Computed values

| crystal | system | method | remark | ⁶⁹Ga isotropic hyperfine coupling constant [MHz] | gallium-69 principal hyperfine value of least magnitude [MHz] | intermediate-magnitude principal value of the ⁶⁹Ga hyperfine tensor [MHz] | largest-magnitude principal value of the ⁶⁹Ga hyperfine tensor [MHz] |
|---|---|---|---|---|---|---|---|
| amorphous Ga2O3 | Ga atom (neighbours O at 1.83, 1.84 and 1.91 Å; H at 1.58 Å; nearest metal Ga at 3.04 Å; 1.58 Å from the defect) at an O vacancy holding one H (charge 0; as H on metal; the missing O was bonded to 3 Ga; nearest metals Ga at 2.2 Å, Ga at 2.4 Å, Ga at 2.6 Å, Ga at 3.1 Å and Ga at 3.3 Å) | r2SCAN meta-GGA | not checked against measurements; a learned potential made the glass; this method's Ga and In couplings were 30 to 70% too small in two measured radicals; the isotropic part lacks core polarization; this form is never the stable one in HSE06 | 11.0 | 5.5 | 5.6 | 22.0 |
| amorphous Ga-Zn-O with Ga:Zn = 5:1 | Ga atom (neighbours O at 1.81, 1.85 and 1.86 Å; H at 1.57 Å; nearest metal Zn at 3.10 Å; 1.57 Å from the defect) at an O vacancy holding two H (charge +1; as two H on metals; the missing O was bonded to 2 Ga and 2 Zn; nearest metals Ga at 2.0 Å, Zn at 2.0 Å, Zn at 2.3 Å, Ga at 2.4 Å and Ga at 3.3 Å) | LAK on r2SCAN geometries | a learned potential made the glass; the isotropic part lacks core polarization; this form is never the stable one in HSE06 | 141 | 130 | 131 | 161 |
| low-density amorphous InGaZnO$_{4}$ (5.24 g/cm³) | Ga atom (neighbours O at 1.81, 1.81 and 1.88 Å; nearest metal Zn at 2.54 Å; 3.49 Å from the defect) at an O vacancy holding one H (charge 0; as H on metal; the missing O was bonded to 1 In and 2 Zn; nearest metals Zn at 1.9 Å, In at 2.4 Å, Zn at 2.9 Å, Ga at 3.1 Å and Ga at 3.4 Å) | r2SCAN meta-GGA | not checked against measurements; a learned potential made the glass; the structure isn't a minimum in HSE06; this method's Ga and In couplings were 30 to 70% too small in two measured radicals; the isotropic part lacks core polarization; this form is never the stable one in HSE06 | 832 | 760 | 764 | 971 |
| amorphous Ga-Zn-O with Ga:Zn = 2:1 | Ga atom (neighbours O at 1.81, 1.84, 1.86 and 1.86 Å; nearest metal Zn at 3.12 Å; 4.67 Å from the defect) at an O vacancy (charge +1; the missing O was bonded to 2 Ga and 1 Zn; nearest metals Zn at 1.6 Å, Ga at 1.7 Å, Ga at 3.1 Å, Ga at 3.3 Å and Ga at 3.3 Å) | LAK on r2SCAN geometries | not checked against measurements; a learned potential made the glass; the isotropic part lacks core polarization; this form is never the stable one in HSE06 | 42.5 | 40.8 | 41.1 | 45.6 |